{"compound": "Y3NiZn2Al3", "space_group": "P-62m", "system": "neutral He interstitial, 27-atom cell, from the pure elements", "method": "r2SCAN meta-GGA", "formation enthalpy [eV]": 2.1}
{"compound": "ordered NbW0.5Mo0.5Se4", "space_group": "P1, no. 1", "system": "neutral Se vacancy (V_Se) (site 5 of 8), 24-atom cell, from the pure elements", "method": "r2SCAN+rVV10", "formation enthalpy [eV]": 2.8}
{"compound": "ordered ZnSe0.125Te0.875", "space_group": "P3m1, no. 156", "system": "neutral Te vacancy (V_Te) (site 2 of 7), 48-atom cell, from the pure elements", "method": "SevenNet-0 (machine-learned potential)", "formation enthalpy [eV]": 2.7}
{"compound": "AsS (arsenic(II) sulfide)", "space_group": "P212121, no. 19", "system": "neutral native As interstitial (As_i), 32-atom cell, As-rich", "method": "DFT-LDA", "remark": "doubtful: it includes the strain energy of another functional's geometry", "formation enthalpy [eV]": 0.5}